Calculated properties

compound; symmetry; functional; remark; mixing enthalpy with respect to P-43m Cs3TeO4F and P-43m Cs3SO4F [meV/atom]
Cs6TeSO8F2; F-43m; GGA-PBEsol; doubtful: the cell and its end members may not have kept one structure; 7.466